one Re atom on a free-standing octahedral (1T) ZrS2 monolayer missing one S atom from the upper face and a nearest S atom from the lower face / HSE06+rVV10 on r²SCAN+rVV10 geometries (remark: the same calculation in r2SCAN+rVV10 missed its lab check; includes a lasting relaxation of the sheet; the empty opening is metastable) / binding energy at the most stable site, relative to the free atom (positive = bound) 5.38 eV / saddle-point energy for passing through, measured from the free-atom limit -3.89 eV / ΔE_min (ref. adatom on pristine sheet) -1.35 eV / relative energy of the pass-through transition state (zero: adatom on pristine sheet) 0.13 eV
Cu in Fm-3m, Rh-N pair (Rh on Cu's site and interstitial N), 108-site supercell / PBEsol on rescaled r²SCAN geometries (remark: not checked against measurements) / maximum binding energy among the configurations examined (attraction positive) 0.160 eV
single Cd atom on S-deficient freestanding monolayer GaS, one S atom removed from the top surface / rev-vdW-DF2 on r²SCAN+rVV10 geometries (remark: the same calculation in r2SCAN+rVV10 missed its lab check; a lower state that displaces an atom of the sheet isn't counted) / binding energy at the most stable site, relative to the free atom (positive = bound) 0.23 eV / ΔE_min (ref. adatom on pristine sheet) -0.11 eV
NiSi in Pnma, Pt-H pair (Pt on Ni's site and interstitial H), MnP type structure, 96-site supercell, 2.18 Å apart, sharing 1 host neighbour, H beside 2 Ni and 2 Si / PBEsol on rescaled r²SCAN geometries (remark: not checked against measurements) / binding energy (positive for attraction) -0.251 eV
elemental ruthenium in P63/mmc, interstitial H paired with Mn substituting for Ru, periodic simulation cell of 96 sites / RPBE on rescaled r²SCAN geometries (remark: not checked against measurements; the functionals find different magnetic states) / maximum binding energy among the configurations examined (attraction positive) 0.092 eV
one F atom on free-standing monolayer h-BN with a 21.8° tilt boundary of pentagons and heptagons, with N-N bonds, the relaxed defect's two sides differ, and one is called the upper / RPBE-D3(0) on r²SCAN+rVV10 geometries (remark: barely checked against measurements) / binding energy at the most stable site (relative to the free atom, positive if bound) 3.17 eV / adsorption energy referenced to ½ F2, at the deepest site -2.19 eV / ΔE_trap at the deepest site (relative to a pristine-sheet adatom, negative if trapped) -1.37 eV
Ir in Fm-3m, Ti-H pair (Ti on Ir's site and interstitial H), 108-site supercell, 2.04 Å apart, sharing 4 host neighbours, H beside 5 Ir / PBEsol on rescaled r²SCAN geometries (remark: not checked against measurements) / binding energy (positive for attraction) 0.163 eV
isolated Sr atom on a suspended pristine 1T-HfS2 monolayer / HSE06+rVV10 on r²SCAN+rVV10 geometries (remark: the same calculation in r2SCAN+rVV10 missed its lab check) / binding energy at the most stable site, relative to the free atom (positive = bound) 3.33 eV
one Hf atom on free-standing monolayer GaS with one S vacancy in the upper face / HSE06+rVV10 on r²SCAN+rVV10 geometries (remark: the same calculation in r2SCAN+rVV10 missed its lab check; a lower state that displaces an atom of the sheet isn't counted) / binding energy at the most stable site, relative to the free atom (positive = bound) 5.20 eV / ΔE_min (ref. adatom on pristine sheet) -4.27 eV
one Sr atom on free-standing monolayer 1H-MoS2 with a 21.8° tilt boundary of pentagons and heptagons, with Mo-Mo bonds / rev-vdW-DF2 on r²SCAN+rVV10 geometries (remark: the same calculation in r2SCAN+rVV10 missed its lab check) / binding energy at the most stable site, relative to the free atom (positive = bound) 4.28 eV / saddle-point energy for passing through, measured from the free-atom limit 2.41 eV / ΔE_min (ref. adatom on pristine sheet) -2.98 eV / relative energy of the pass-through transition state (zero: adatom on pristine sheet) 3.71 eV
Sc adatom on free-standing single-layer hexagonal BN with a four-atom vacancy (one N plus its three nearest neighbours) and 6 O-substituted rim atoms / r²SCAN+rVV10 (remark: this method missed its lab check) / binding energy at the most stable site, relative to the free atom (positive = bound) 1.59 eV / saddle-point energy for passing through, measured from the free-atom limit -1.35 eV / relative energy of the deepest site (zero: Sc atom in its bulk) 2.61 eV / transition-state energy of through-layer migration, bulk scandium as reference 2.85 eV / ΔE_min (ref. adatom on pristine sheet) -0.94 eV / relative energy of the pass-through transition state (zero: adatom on pristine sheet) -0.70 eV
molybdenum in Im-3m, interstitial N paired with F sitting off-centre in the Mo vacancy, pair at 2.76 Å in a cell of 108 lattice sites, bridged by 2 host atoms, 5 Mo in the first shell of F, 4 in that of N / RPBE on rescaled r²SCAN geometries (remark: not checked against measurements; may include binding to the vacancy beside F; the interaction reaches far, so further shells and periodic images may matter) / binding energy (positive for attraction) 0.284 eV
isolated Ga atom on a suspended pristine 1T-SnS2 monolayer / rev-vdW-DF2 on r²SCAN+rVV10 geometries (remark: the same calculation in r2SCAN+rVV10 missed its lab check; a lower state that displaces an atom of the sheet isn't counted) / binding energy at the most stable site, relative to the free atom (positive = bound) 2.41 eV
single Hf atom on freestanding 1H-phase WSe2 monolayer with both Se atoms removed from each of two neighbouring columns / HSE06+rVV10 on r²SCAN+rVV10 geometries (remark: the same calculation in r2SCAN+rVV10 missed its lab check; at its deepest site the atom has taken the place of one W, which it pushed off) / binding energy at the most stable site, relative to the free atom (positive = bound) 6.87 eV / ΔE_min (ref. adatom on pristine sheet) -5.22 eV
Al in Fm-3m, Co-O pair (Co on Al's site and interstitial O), 108-site supercell, 4.41 Å apart, sharing 1 host neighbour, O beside 4 Al / RPBE on rescaled r²SCAN geometries (remark: not checked against measurements; too high if the lone guest has a lower state with a moment; may not be converged with the k-mesh) / binding energy (positive for attraction) -0.002 eV
one Si atom on free-standing graphene with a divacancy whose 4 rim atoms are replaced by N / HSE06-D3(BJ) on r²SCAN+rVV10 geometries (remark: barely checked against measurements) / binding energy at the most stable site (relative to the free atom, positive if bound) 6.62 eV / ΔE_trap at the deepest site (relative to a pristine-sheet adatom, negative if trapped) -6.08 eV